DFT results

Task: estimate the r2SCAN+rVV10 result for a surface Al atom (bonded to 5 O, and to O of the adsorbate; 1.9 Å below the adsorbate-free surface's top heavy atom) beside intact adsorbed Hf(OEt)4 on amorphous Al$_2$O$_3$ bearing 7.2 OH groups per square nanometer (θ = 0.45 nm⁻²) (remark: one small patch, and a learned potential made the glass; the surface is metastable, as it has a lower form; a bond of the surface opens).
Answer: shortest Al–O bond length 1.83 Å, distance from Al to its farthest bonded O neighbor 2.22 Å and Al–O bond length to the adsorbate 1.84 Å